First-principles data

Task: estimate the LC-ωPBE-D3(BJ)/SMD//B3LYP-D4 result for the aqueous cleavage of the Si-Si bond of Si(SiH3)2(OH)-SiH3 (a cluster model of silicon) by H2F3⁻ (3 further explicit waters, etchant at 1 mol/L, associative path) (remark: this method missed its lab check).
Answer: Gibbs energy of activation at 25 °C taken as the largest increase from the reactants or any preceding minimum 99.0 kJ/mol and decadic logarithm of the Eyring–Polanyi rate per bond in s⁻¹ at 25 °C with etchant at 1 mol dm⁻³ -4.6

Task: estimate the PBEsol + Boltzmann transport with a constant relaxation time result for La<sub>4</sub>C<sub>2</sub>Cl<sub>5</sub> in Immm (r2SCAN structure, axes a < b < c) (remark: the same calculation in r2SCAN missed its lab check on Hall coefficients for a constant mean free path; without dispersion, so weakly bound layers or chains may lie too far apart; a component's sign depends on the scattering that is assumed; may not be converged; so anisotropic that a polycrystal's value can lie far from the mean; numerically unsure, as it hardly conducts in one direction).
Answer: weak-field ordinary Hall coefficient at 295 K with the magnetic field along the a axis -29.5 ×10⁻¹⁰ m³/C, ordinary Hall effect (OHE) coefficient in a weak b-axis magnetic field at 295 K (negative for electrons) -21.8 ×10⁻¹⁰ m³/C, low-field ordinary Hall coeff. (295 K, B ∥ c, n-type negative) -20.4 ×10⁻¹⁰ m³/C and ordinary Hall effect (OHE) coefficient averaged over orientations at 295 K (weak field, negative for electrons) -23.9 ×10⁻¹⁰ m³/C

Q: What does r2SCAN+rVV10 give for an M-phase (P21/c) Hf<sub>0.5</sub>Zr<sub>0.5</sub>O<sub>2</sub> (001) film with 3 layers of metal ions and vacuum on both sides (Hf and Zr in alternate planes, bare) (remark: not checked against measurements; it may have no barrier to the lower form; only metastable)?
A: The vertical distance from cation layer 1 to cation layer 2, counted from the face where the vacuum level is higher is 2.648 Å and the vertical distance from cation layer 2 to cation layer 3, counted from the face where the vacuum level is higher is 2.625 Å.

Task: estimate the r2SCAN on r2SCAN+rVV10 geometries result for one Ne atom in amorphous organosilicate dielectric (SiCOH) containing one -CH3 group per silicon atom (simulated as Si<sub>22</sub>C<sub>22</sub>O<sub>33</sub>H<sub>66</sub>) (at one cell's bottleneck, centred 1.57 Å from the nearest atom of the undisturbed glass, closest contact Ne to H 2.44 Å) (remark: not checked against measurements; the glass is a bond-switching model; what the saddle joins is unconfirmed; the barrier is only a lower bound for its path; one of the path's saddles is unconfirmed, so the barrier may be too low).
Answer: permeation barrier (highest point on the lowest-barrier path through the glass, relative to the free gas) 0.21 eV and activation energy for diffusion, from the most stable site to the top of the easiest path through the glass 0.26 eV

Task: estimate the r2SCAN+rVV10 result for the reaction GeCl2(g) → GeCl2* (addition to dangling bonds; the Ge atom bridges the two sites) at the two atoms of one dimer (bare Ge and bare Ge) on bare silicon (001) wafer surface, 2×1 reconstructed (2.36 nm² cell).
Answer: product r(Ge–Ge), min of 2 new bonds 2.45 Å and d(Ge–Ge) in the product, longer of two new bonds 2.45 Å

Q: What does r2SCAN give for a Ti vacancy in a stack of monoclinic HfO2(001) between Ti3AlC(001) electrodes (4.1 Å inside the electrode from interface 1, at a site bonded to 4 Al + 2 C, 7.5×10¹³ per cm²) (remark: one site in one model; only its sign was checked against measurements)?
A: The Δφ<sub>bn</sub> (positive if EWF rises) is 0.01 eV.

Task: estimate the r2SCAN+rVV10 result for the etch step CH2F2(g) → CH2F (on 1 O and 1 Sr) + F (on 2 Sr) (CH2F2 breaking its C-F bond) on bare tetragonal SrTiO3(001), SrO-ended (1.21 nm² cell).
Answer: fluorine-carbon distance in the transition-state geometry, for the bond that breaks 1.66 Å and lower bound on the imaginary-mode wavenumber of the transition state 457 1/cm

Task: estimate the PBE0-D3(BJ)//ωB97X-D3(BJ) result for the dissociation of SnH<sub>3</sub>(NCO) into SnH<sub>2</sub>(NCO) and H in the gas phase (remark: not checked against measurements).
Answer: dissociation energy at 0 K 3.03 eV

Task: estimate the PBEsol result for the perovskite phase of CaTiO<sub>3</sub> ((111) film at -2% biaxial strain, space group P21/c) (remark: not checked against measurements).
Answer: calculated energy band gap 2.39 eV

Q: What does LC-ωPBE-D3(BJ)/SMD//B3LYP-D4 with no outer waters give for the aqueous equilibrium [Fe(H2O)6]²⁺ + NH3 ⇌ [Fe(NH3)(H2O)5]²⁺ + H2O (remark: the same calculation in ωB97M-V/SMD missed its lab check; the method's mean absolute error on like measurements is 8.8 log units)?
A: The log K for binding at 25 °C is 5.4.

Task: estimate the r2SCAN result for an In atom (bonded to 5 O; 3.93 Å from the defect) at an O vacancy holding two H (charge 0; as two H on metals; the missing O was bonded to 1 In, 1 Ga and 2 Zn; nearest metals Ga at 1.9 Å, Zn at 2.1 Å, Zn at 2.1 Å, In at 2.4 Å and Zn at 3.3 Å) in a-In–Ga–Zn–O with cation ratio In:Ga:Zn = 2:1:3 (remark: not checked against measurements; a learned potential made the glass; with the core hole its sign may differ).
Answer: initial-state ΔBE(In 1s) vs. the In mean in the defect-free film -0.61 eV and initial-state In 1s core-level binding energy shift relative to the same atom in the defect-free structure 0.07 eV

Task: estimate the LAK ΔSCF on r2SCAN geometries result for an O atom (neighbours Ga at 1.81 Å (which has 4 O), Ga at 1.89 Å (4 O), Zn at 2.04 Å (4 O)) in low-density amorphous InGaZnO<sub>4</sub> (4.75 g/cm³) (defect-free, quenched sample 4) (remark: not checked against measurements; a learned potential made the glass).
Answer: O 1s core-level binding energy shift relative to the O average in the defect-free film -0.26 eV